Simulation summary

When ErZnGe [P63/mmc] is calculated with r2SCAN meta-GGA, the volume per atom is 19.5 Å3/atom.

We ran r2SCAN+rVV10 on Gd1 I1 Te1 [No. 59] and found that its volume per atom is 38.9 Å3/atom.

When Ba1 Ge1 O9 Si3 [No. 188] is calculated with r2SCAN meta-GGA, the volume per atom is 12.9 Å3/atom.

We ran r2SCAN meta-GGA on Pt1 Se1 Sn1 [No. 198] and found that its volume per atom is 21.0 Å3/atom.

When Hf2 S3 [No. 12] is calculated with r2SCAN meta-GGA, the volume per atom is 19.7 Å3/atom.

When Rb2NaYI6 [Fm-3m] is calculated with r2SCAN+rVV10, the volume per atom is 43.9 Å3/atom.

When Au1 In1 O2 [No. 166] is calculated with r2SCAN meta-GGA, the volume per atom is 14.8 Å3/atom.

When Al15 Mn1 O32 Sn8 [No. 1] is calculated with r2SCAN meta-GGA, the volume per atom is 14.1 Å3/atom.